| formula | system | functional | remark | result |
|---|---|---|---|---|
| H2O* + O* → 2 OH* on the Al/Sc-terminated Al3Sc(111) surface | - | RPBE//rev-vdW-DF2 | not checked against measurements | reaction energy (each species adsorbed separately) 0.12 eV |
| a-InGaZnO4 (cooling rate 270 K/ps) | H atom (neighbours In at 1.78 Å (which has 5 O), Zn at 1.89 Å (3 O); nearest O at 2.53 and 2.66 Å) at an O vacancy holding two H (charge 0; as two H on metals; the missing O was bonded to 2 In and 1 Ga; nearest metals Ga at 1.8 Å, In at 2.3 Å, Zn at 2.8 Å, In at 2.9 Å and Zn at 3.5 Å) | DFT-r2SCAN | such values missed their lab check, which had only other elements; a learned potential made the glass; includes a lasting rearrangement of the glass | quadrupole coupling C_Q of ²H 0.061 MHz; field-gradient asymmetry η 0.12 |
| Ir(111)-(2×2)-O (θ = 1/4, fcc sites) | C atom (in C4H10Al; bonded to 2 H, C and Al) of reacted AlEt3 (split into C4H10Al (on Ir and O) and C2H5 (on O)), adsorption density 0.98 nm⁻² | RPBE ΔSCF on r²SCAN+rVV10 geometries | its lab check passed, but had no case like this; other products may be lower | core-level C 1s binding energy (from the Fermi level, calibrated to one measured line) 283.19 eV |
| β-Si3N4(0001) substrate with reactive-site densities of 6.0 NH2/nm² and 6.0 NH/nm² | reaction N-SiH2(NEt2)* + H → N-SiH2* + HNEt2 (ligand's removal by a hydrogen atom; following N-H* + SiH2(NEt2)2 → N-SiH2(NEt2)* + HNEt2; the grafted Si is bonded to one NH of the surface), 1.50 nm² slab cell | HSE06-D3(BJ)//r²SCAN+rVV10 with a CCSD(T) cluster correction | not checked against measurements; includes a rearrangement after desorption; the saddle covers only part of the step | overall barrier (largest rise from any state to a later one, desorption included) 0.55 eV |
| hydroxylated (101) surface of α-cristobalite SiO2, 4.9 OH nm⁻², all single silanols | reaction O-SiMe2(NMe2)* + H → O-SiMe(NMe2)* + CH4 (ligand's removal by a hydrogen atom; following O-H* + SiMe2(NMe2)2 → O-SiMe2(NMe2)* + HNMe2; the grafted Si is bonded to one O of the surface), 1.63 nm² slab cell | ωB97M-V//r²SCAN+rVV10 | not checked against measurements | adsorption energy before reaction (negative if bound) 0.05 eV; reaction energy (from the separated reactants to the separated products) -0.48 eV; reaction energy (from the separated reactants to the adsorbed products, before desorption) -0.67 eV; desorption energy of the gaseous product 0.19 eV |
| clean a-HfO2 | ligand transfer O* + NbCl5 → O-NbCl4* + Cl*, which hands Cl to a top Hf atom (originally bonded to 5 O), lateral cell area of 1.19 nm² | RPBE//r²SCAN+rVV10 | not checked against measurements; one patch of a glass that a learned potential made | adsorption energy before reaction (negative if bound) -0.98 eV; reaction energy (from the separated reactants to the product) -1.32 eV |
| Ca-substituted ZnO in the rocksalt structure (Ca cation-site fraction 33.3%) | no applied stress, one SQS realization with cell contents Zn32Ca16O48 | DFT (LDA) | not checked against measurements | lattice constant a 4.389 Å |
| elementary step RuCl3* + * → RuCl2* + Cl* on Ru(0001) | - | harmonic transition-state theory on RPBE//rev-vdW-DF2 | no saddle, as the path falls straight to the products | log10 of the forward rate constant in s⁻¹ (200 °C) 12.9; log10 of the forward rate constant in s⁻¹ (300 °C) 12.8; log10 of the forward rate constant in s⁻¹ (400 °C) 12.7; log10 of the backward rate constant in s⁻¹ (300 °C, per site at unit coverages) 5.3 |
| non-crystalline In–Ga–Zn oxide with [In]:[Ga]:[Zn] = 10:1:1 | In atom (neighbours O at 2.08, 2.11, 2.11, 2.24, 2.29 and 2.52 Å; nearest metal Ga at 3.18 Å; 2.52 Å from the defect) at interstitial H (charge +1; as a hydroxyl; nearest metals In at 2.5 Å, In at 2.6 Å, In at 2.7 Å, In at 2.9 Å and In at 3.1 Å) | DFT-r2SCAN | not checked against measurements; a learned potential made the glass; includes a lasting rearrangement of the glass; without the cell's charged background, about 0.2 eV higher per unit of positive charge; with the core hole its sign may differ | initial-state In 1s binding-energy shift (relative to its element's mean in the defect-free film) 0.33 eV; initial-state In 1s binding-energy shift (relative to the same atom without the defect) 0.31 eV |
| single Rh adatom at an Ni-substituted A-type step of Rh(111), with every second edge atom replaced by Ni | - | transition-state theory on r²SCAN+rVV10 with PBEsol's prefactor | this method missed its lab check on barriers; the slab's magnetism may be an artefact; the added element's arrangement is assumed | rate per path of descending the step by a hop (25 °C) 3.9 s⁻¹; rate per path of descending the step by a hop (100 °C) 870 s⁻¹; rate per path of descending the step by a hop (250 °C) 410000 s⁻¹; rate per path of descending the step by a hop (400 °C) 1.3e+07 s⁻¹ |
| Ge (Fd-3m) with Al on 3.12% of the Ge sites (1.4×10²¹ cm⁻³) | periodic array of neutral dopants, at the undoped r2SCAN lattice, no spin-orbit coupling, conduction band edge taken at L | LAK on r²SCAN geometries | the same calculation in HSE06 missed its lab check | rise of the absorption edge (undoped host with as many holes in rigid bands) 0.877 eV; optical effective mass (undoped host with as many holes in rigid bands) 0.327 m_e; unscreened plasma energy (undoped host with as many holes in rigid bands) 2.40 eV |
| clean β2(2×4) reconstruction of GaAs(001) | reaction Ga(CH3)3(g) → Ga(CH3)2* + CH3* (dissociative adsorption; Ga(CH3)2 goes to the As atom and CH3 to the Ga atom) at a threefold atom at the trench's edge and the dimer atom that it bears (bare Ga and bare As), 2.55 nm² slab cell | rev-vdW-DF2//r²SCAN+rVV10 | not checked against measurements | adsorption energy before reaction (negative if bound) -0.54 eV; reaction energy (from the separated reactants to the product) -1.24 eV |
| gas-phase reaction Al(N(CH3)2)Cl2 → AlHCl2 + CH3NCH2 | - | transition-state theory on PBE0-D3(BJ) with Lindemann falloff | the same calculation in ωB97M-V missed its lab check on main-group rates; the saddle lies below the separated products | log10 of the rate constant in s⁻¹ (300 °C, in 100 Pa of N2) -1.2 |
| amorphous In-Ga-Zn oxide (In:Ga:Zn = 5:1:6) | O atom (bonded to 2 In and 2 Zn; 3.02 Å from the defect) at an O vacancy (charge +2; the missing O was bonded to 2 In and 2 Zn; nearest metals Zn at 2.3 Å, In at 2.4 Å, Zn at 2.5 Å, In at 2.6 Å and Zn at 3.0 Å) | DFT-r2SCAN | such values missed their lab check; a learned potential made the glass | quadrupole coupling C_Q of ¹⁷O 1.91 MHz; field-gradient asymmetry η 0.71 |
| bond-breaking step that turns adsorbed SiHCl into adsorbed SiCl plus hydrogen adatom on Ni/Si-terminated NiSi(111) | - | optB88-vdW//rev-vdW-DF2 | not checked against measurements | reaction energy (each species adsorbed separately) -0.73 eV |
| Ga-Sb bond breaking by HCl(aq) in GaSb modeled as a Ga(OH)2(H2O)-SbH2 cluster | microsolvated by 3 additional H2O, c(preassociated etchant) = 1 mol/L, entering ligand first adds to the metal center | ωB97M-V/C-PCM//B3LYP-D4 | this method missed its lab check; includes the metal's uptake of water; the metal may hold too few waters | Gibbs energy of the reactant complex relative to the separated reactants (25 °C) -34.9 kJ/mol; Gibbs energy of the first transition state relative to the separated reactants (Ga-Cl forms, 25 °C) -32.3 kJ/mol; Gibbs energy of the first intermediate relative to the separated reactants (with the bond whole and a new group other than water on the metal, 25 °C) -65.5 kJ/mol; Gibbs energy of the second transition state relative to the separated reactants (2 H transfers, 25 °C) 48.4 kJ/mol; Gibbs energy of the second intermediate relative to the separated reactants (with the bond whole and a new group other than water on the metal, 25 °C) 28.5 kJ/mol; Gibbs energy of the third transition state relative to the separated reactants (Ga-O forms and Ga-Sb breaks, 25 °C) 27.7 kJ/mol |